Simulation summary

Calculations on a slab cut parallel to the (110) plane of CdZnTe2 (around 9 Å in thickness) with PBE+D3(BJ) yield an ionization potential (IP) of 4.9 eV.

Calculations on the (11-20) surface of PbSi9 (R3m) (5.9 Å film) with LDA yield an ionization potential (IP) of 4.3 eV.